| Crystal | System | Method | Remark | Result |
|---|---|---|---|---|
| amorphous mixed oxide of indium, gallium and zinc in the atomic proportions 2:1:3 | Zn atom (bonded to 5 O; 3.73 Å from the defect) at an O vacancy with one H 3.6 Å away (charge -1; as H on metal; the missing O was bonded to 1 In, 2 Ga and 1 Zn; the metals nearest to the vacant site are Ga at 1.3 Å, In at 1.7 Å, Zn at 2.7 Å, Ga at 3.1 Å and Zn at 3.3 Å) | DFT (r2SCAN) | not checked against measurements; a learned potential made the glass; metals trap two of the electrons, and in HSE06 such forms are almost never as stable as charge +1; without the cell's charged background, about 0.2 eV higher per unit of positive charge; with the core hole its sign may differ | initial-state Zn 1s core-level binding energy shift relative to the Zn average in the defect-free film 0.05 eV; initial-state chemical shift of the Zn 1s XPS binding energy from the same atom's defect-free value -0.01 eV |
| amorphous mixed oxide of indium, gallium and zinc in the atomic proportions 1:3:6 | Zn atom (bonded to 5 O; to 4 O without the defect; 2.64 Å from the defect) at interstitial H (charge -1; as a hydroxyl; nearest metals Zn at 2.3 Å, Zn at 2.4 Å, Ga at 2.6 Å, Zn at 2.6 Å and In at 3.0 Å) | DFT (r2SCAN) | not checked against measurements; a learned potential made the glass; metals trap two of the electrons, and in HSE06 such forms are almost never as stable as charge +1; includes a lasting rearrangement of the glass; without the cell's charged background, about 0.2 eV higher per unit of positive charge; with the core hole its sign may differ | initial-state Zn 1s core-level binding energy shift relative to the Zn average in the defect-free film -0.45 eV; initial-state chemical shift of the Zn 1s XPS binding energy from the same atom's defect-free value -0.48 eV |
| amorphous indium-zinc oxide (2:1 In:Zn) | Zn atom (neighbours O at 2.11, 2.11, 2.16 and 2.37 Å; H at 1.59 Å; nearest metal Zn at 2.75 Å; 1.59 Å from the defect) at interstitial H (charge -1; as H on metal; nearest metals Zn at 1.6 Å, Zn at 2.2 Å, Zn at 2.7 Å, In at 2.8 Å and Zn at 3.0 Å) | DFT (r2SCAN) | not checked against measurements; a learned potential made the glass; usually not the lowest form at this charge; includes a lasting rearrangement of the glass; without the cell's charged background, about 0.2 eV higher per unit of positive charge; with the core hole its sign may differ | initial-state Zn 1s core-level binding energy shift relative to the Zn average in the defect-free film 0.78 eV; initial-state chemical shift of the Zn 1s XPS binding energy from the same atom's defect-free value 0.14 eV |
| amorphous gallium-zinc oxide (5:1 Ga:Zn) | Zn atom (bonded to 4 O and 1 H; to 4 O without the defect; 1.74 Å from the defect) at an O vacancy holding two H (charge 0; as two H on metals; the missing O was bonded to 3 Ga; nearest metals Ga at 1.8 Å, Ga at 2.1 Å, Ga at 2.2 Å, Ga at 3.1 Å and Zn at 3.4 Å) | DFT (r2SCAN) | not checked against measurements; a learned potential made the glass; with the core hole its sign may differ | initial-state Zn 1s core-level binding energy shift relative to the Zn average in the defect-free film 0.41 eV; initial-state chemical shift of the Zn 1s XPS binding energy from the same atom's defect-free value 0.01 eV |
| amorphous gallium-zinc oxide (2:1 Ga:Zn) | Zn atom (neighbours O at 1.85, 1.93, 2.05 and 2.09 Å; nearest metal Ga at 2.68 Å), sample 8, generated by quenching, no defect introduced | DFT (r2SCAN) | not checked against measurements; a learned potential made the glass | initial-state Zn 1s core-level binding energy shift relative to the Zn average in the defect-free film -0.16 eV |
| amorphous mixed oxide of indium, gallium and zinc in the atomic proportions 1:3:2 | Zn atom (bonded to 4 O; 3.20 Å from the defect) at an O vacancy (charge +2; the missing O was bonded to 2 In and 1 Ga; nearest metals In at 2.2 Å, Ga at 2.8 Å, In at 3.0 Å, Zn at 3.2 Å and Ga at 3.3 Å) | DFT (r2SCAN) | not checked against measurements; a learned potential made the glass; without the cell's charged background, about 0.2 eV higher per unit of positive charge; with the core hole its sign may differ | initial-state Zn 1s core-level binding energy shift relative to the Zn average in the defect-free film 0.12 eV; initial-state chemical shift of the Zn 1s XPS binding energy from the same atom's defect-free value 0.15 eV |
| amorphous gallium-zinc oxide (1:5 Ga:Zn) | Zn atom (bonded to 4 O; 3.52 Å from the defect) at an O vacancy (charge 0; the missing O was bonded to 4 Zn; nearest metals Zn at 1.3 Å, Zn at 1.7 Å, Zn at 1.8 Å, Zn at 2.9 Å and Zn at 3.5 Å) | DFT (r2SCAN) | not checked against measurements; a learned potential made the glass; with the core hole its sign may differ | initial-state Zn 1s core-level binding energy shift relative to the Zn average in the defect-free film -0.22 eV; initial-state chemical shift of the Zn 1s XPS binding energy from the same atom's defect-free value -0.01 eV |
| amorphous In-Ga-Zn oxide (In:Ga:Zn = 5:1:6) | Zn atom (bonded to 4 O; 3.40 Å from the defect) at an O vacancy holding one H (charge -1; as H on metal; the missing O was bonded to 3 In and 1 Ga; nearest metals In at 2.2 Å, In at 2.6 Å, Ga at 2.7 Å, In at 2.8 Å and In at 3.3 Å) | DFT (r2SCAN) | not checked against measurements; a learned potential made the glass; it may ionize in a larger cell; metals trap two of the electrons, and in HSE06 such forms are almost never as stable as charge +1; without the cell's charged background, about 0.2 eV higher per unit of positive charge; with the core hole its sign may differ | initial-state Zn 1s core-level binding energy shift relative to the Zn average in the defect-free film -0.20 eV; initial-state chemical shift of the Zn 1s XPS binding energy from the same atom's defect-free value -0.33 eV |
| amorphous gallium-zinc oxide (1:2 Ga:Zn) | Zn atom (bonded to 4 O; 3.46 Å from the defect) at an O vacancy (charge 0; the missing O was bonded to 1 Ga and 2 Zn; nearest metals Zn at 1.3 Å, Ga at 1.6 Å, Zn at 2.2 Å, Zn at 3.4 Å and Ga at 3.4 Å) | DFT (r2SCAN) | not checked against measurements; a learned potential made the glass; with the core hole its sign may differ | initial-state Zn 1s core-level binding energy shift relative to the Zn average in the defect-free film -0.54 eV; initial-state chemical shift of the Zn 1s XPS binding energy from the same atom's defect-free value 0.10 eV |
| amorphous mixed oxide of indium, gallium and zinc in the atomic proportions 1:1:4 | Zn atom (bonded to 4 O; 3.70 Å from the defect) at an O vacancy (charge 0; the missing O was bonded to 2 Ga and 2 Zn; nearest metals Ga at 1.5 Å, Ga at 1.6 Å, Zn at 2.5 Å, Zn at 2.8 Å and Zn at 3.3 Å) | DFT (r2SCAN) | not checked against measurements; a learned potential made the glass; includes a lasting rearrangement of the glass; with the core hole its sign may differ | initial-state Zn 1s core-level binding energy shift relative to the Zn average in the defect-free film 0.09 eV; initial-state chemical shift of the Zn 1s XPS binding energy from the same atom's defect-free value -0.10 eV |
| amorphous Ga-Zn oxide (Ga:Zn = 1:1) | Zn atom (bonded to 4 O; to 3 O without the defect; 2.82 Å from the defect) at interstitial H (charge -1; as a hydroxyl; nearest metals Zn at 2.2 Å, Zn at 2.3 Å, Zn at 2.4 Å, Zn at 2.5 Å and Zn at 2.8 Å) | DFT (r2SCAN) | not checked against measurements; a learned potential made the glass; metals trap two of the electrons; includes a lasting rearrangement of the glass; without the cell's charged background, about 0.2 eV higher per unit of positive charge; with the core hole its sign may differ | initial-state Zn 1s core-level binding energy shift relative to the Zn average in the defect-free film -0.12 eV; initial-state chemical shift of the Zn 1s XPS binding energy from the same atom's defect-free value -0.70 eV |
| amorphous In-Ga-Zn oxide (In:Ga:Zn = 10:1:1) | Zn atom (bonded to 4 O; 3.41 Å from the defect) at an O vacancy (charge +2; the missing O was bonded to 4 In; nearest metals In at 2.1 Å, In at 2.2 Å, In at 2.5 Å, In at 2.6 Å and Zn at 3.4 Å) | DFT (r2SCAN) | not checked against measurements; a learned potential made the glass; without the cell's charged background, about 0.2 eV higher per unit of positive charge; with the core hole its sign may differ | initial-state Zn 1s core-level binding energy shift relative to the Zn average in the defect-free film -0.11 eV; initial-state chemical shift of the Zn 1s XPS binding energy from the same atom's defect-free value 0.18 eV |
| amorphous indium-zinc oxide (1:2 In:Zn) | Zn atom (bonded to 4 O; 2.50 Å from the defect) at interstitial H (charge +1; as a hydroxyl; nearest metals Zn at 2.3 Å, Zn at 2.5 Å, In at 2.7 Å, In at 2.7 Å and In at 2.7 Å) | DFT (r2SCAN) | not checked against measurements; a learned potential made the glass; without the cell's charged background, about 0.2 eV higher per unit of positive charge; with the core hole its sign may differ | initial-state Zn 1s core-level binding energy shift relative to the Zn average in the defect-free film 0.17 eV; initial-state chemical shift of the Zn 1s XPS binding energy from the same atom's defect-free value 0.13 eV |
| amorphous indium-zinc oxide (1:5 In:Zn) | Zn atom (bonded to 4 O; 3.56 Å from the defect) at interstitial H (charge -1; as a hydroxyl; nearest metals Zn at 2.4 Å, Zn at 2.4 Å, Zn at 2.6 Å, Zn at 2.8 Å and In at 2.9 Å) | DFT (r2SCAN) | not checked against measurements; a learned potential made the glass; it may ionize in a larger cell; metals trap two of the electrons, and in HSE06 such forms are almost never as stable as charge +1; without the cell's charged background, about 0.2 eV higher per unit of positive charge; with the core hole its sign may differ | initial-state Zn 1s core-level binding energy shift relative to the Zn average in the defect-free film 0.12 eV; initial-state chemical shift of the Zn 1s XPS binding energy from the same atom's defect-free value 0.04 eV |
| amorphous mixed oxide of indium, gallium and zinc in the atomic proportions 1:4:1 | Zn atom (bonded to 4 O; 2.87 Å from the defect) at an O vacancy (charge +2; the missing O was bonded to 2 Ga and 2 Zn; nearest metals Ga at 2.0 Å, Zn at 2.4 Å, Ga at 2.8 Å, Zn at 2.9 Å and Zn at 3.3 Å) | DFT (r2SCAN) | not checked against measurements; a learned potential made the glass; without the cell's charged background, about 0.2 eV higher per unit of positive charge; with the core hole its sign may differ | initial-state Zn 1s core-level binding energy shift relative to the Zn average in the defect-free film -0.05 eV; initial-state chemical shift of the Zn 1s XPS binding energy from the same atom's defect-free value -0.27 eV |
| amorphous In-Ga-Zn oxide (In:Ga:Zn = 2:1:2) | Zn atom (neighbours O at 1.92, 1.97 and 2.14 Å; H at 1.61 Å; nearest metal Ga at 2.97 Å; 1.61 Å from the defect) at an O vacancy holding one H (charge -1; as H on metal; the missing O was bonded to 1 In, 1 Ga and 1 Zn; nearest metals Ga at 1.5 Å, Zn at 1.9 Å, In at 2.0 Å, Zn at 3.4 Å and Zn at 3.7 Å) | DFT (r2SCAN) | not checked against measurements; a learned potential made the glass; it may ionize in a larger cell; metals trap two of the electrons, and in HSE06 such forms are almost never as stable as charge +1; without the cell's charged background, about 0.2 eV higher per unit of positive charge; with the core hole its sign may differ | initial-state Zn 1s core-level binding energy shift relative to the Zn average in the defect-free film 0.66 eV; initial-state chemical shift of the Zn 1s XPS binding energy from the same atom's defect-free value 0.70 eV |
| amorphous mixed oxide of indium, gallium and zinc in the atomic proportions 1:1:2 | Zn atom (bonded to 4 O; 3.89 Å from the defect) at an O vacancy holding one H (charge +1; as H on metal; the missing O was bonded to 1 In and 2 Zn; nearest metals Zn at 1.9 Å, Zn at 1.9 Å, In at 2.8 Å, Ga at 3.2 Å and Ga at 3.4 Å) | DFT (r2SCAN) | not checked against measurements; a learned potential made the glass; without the cell's charged background, about 0.2 eV higher per unit of positive charge; with the core hole its sign may differ | initial-state Zn 1s core-level binding energy shift relative to the Zn average in the defect-free film 0.15 eV; initial-state chemical shift of the Zn 1s XPS binding energy from the same atom's defect-free value -0.08 eV |
| amorphous In-Ga-Zn oxide (In:Ga:Zn = 3:2:1) | Zn atom (neighbours O at 2.03, 2.05, 2.07, 2.29 and 2.31 Å; H at 1.69 Å; nearest metal Zn at 2.77 Å; 1.69 Å from the defect) at an O vacancy holding one H (charge -1; as H on metal; the missing O was bonded to 1 In, 2 Ga and 1 Zn; nearest metals Ga at 1.8 Å, In at 1.9 Å, Ga at 2.3 Å, Zn at 2.3 Å and Ga at 3.5 Å) | DFT (r2SCAN) | not checked against measurements; a learned potential made the glass; metals trap two of the electrons, and in HSE06 such forms are almost never as stable as charge +1; without the cell's charged background, about 0.2 eV higher per unit of positive charge; with the core hole its sign may differ | initial-state Zn 1s core-level binding energy shift relative to the Zn average in the defect-free film 0.18 eV; initial-state chemical shift of the Zn 1s XPS binding energy from the same atom's defect-free value -0.07 eV |
| amorphous indium-zinc oxide (1:1 In:Zn) | Zn atom (neighbours O at 1.99, 2.00 and 2.06 Å; H at 1.66 Å; nearest metal Zn at 2.91 Å; 1.66 Å from the defect) at an O vacancy with one H 2.2 Å away (charge -1; as H on metal; the missing O was bonded to 2 In and 1 Zn; the metals nearest to the vacant site are Zn at 1.7 Å, In at 1.7 Å, In at 1.9 Å, Zn at 3.1 Å and Zn at 3.5 Å) | DFT (r2SCAN) | not checked against measurements; a learned potential made the glass; it may ionize in a larger cell; metals trap two of the electrons, and in HSE06 such forms are almost never as stable as charge +1; without the cell's charged background, about 0.2 eV higher per unit of positive charge; with the core hole its sign may differ | initial-state Zn 1s core-level binding energy shift relative to the Zn average in the defect-free film -0.03 eV; initial-state chemical shift of the Zn 1s XPS binding energy from the same atom's defect-free value 0.16 eV |
| amorphous In-Ga-Zn oxide (In:Ga:Zn = 1:2:1) | Zn atom (bonded to 4 O; 3.38 Å from the defect) at an O vacancy holding two H (charge 0; as two H on metals; the missing O was bonded to 1 In, 1 Ga and 1 Zn; nearest metals Zn at 1.8 Å, Ga at 2.1 Å, In at 2.6 Å, Ga at 3.1 Å and Ga at 3.2 Å) | DFT (r2SCAN) | not checked against measurements; a learned potential made the glass; with the core hole its sign may differ | initial-state Zn 1s core-level binding energy shift relative to the Zn average in the defect-free film 0.46 eV; initial-state chemical shift of the Zn 1s XPS binding energy from the same atom's defect-free value 0.14 eV |
| amorphous mixed oxide of indium, gallium and zinc in the atomic proportions 5:1:3 | Zn atom (bonded to 4 O; 2.63 Å from the defect) at an O vacancy (charge +2; the missing O was bonded to 2 In and 2 Zn; nearest metals Zn at 2.4 Å, In at 2.6 Å, Zn at 2.6 Å, In at 2.7 Å and In at 3.3 Å) | DFT (r2SCAN) | not checked against measurements; a learned potential made the glass; includes a lasting rearrangement of the glass; without the cell's charged background, about 0.2 eV higher per unit of positive charge; with the core hole its sign may differ | initial-state Zn 1s core-level binding energy shift relative to the Zn average in the defect-free film -0.02 eV; initial-state chemical shift of the Zn 1s XPS binding energy from the same atom's defect-free value 0.47 eV |
| amorphous In-Ga-Zn oxide (In:Ga:Zn = 3:1:1) | Zn atom (bonded to 6 O; 2.56 Å from the defect) at interstitial H (charge +1; as a hydroxyl; nearest metals In at 2.4 Å, Zn at 2.5 Å, Zn at 2.6 Å, In at 2.6 Å and In at 2.6 Å) | DFT (r2SCAN) | not checked against measurements; a learned potential made the glass; without the cell's charged background, about 0.2 eV higher per unit of positive charge; with the core hole its sign may differ | initial-state Zn 1s core-level binding energy shift relative to the Zn average in the defect-free film -0.01 eV; initial-state chemical shift of the Zn 1s XPS binding energy from the same atom's defect-free value 0.10 eV |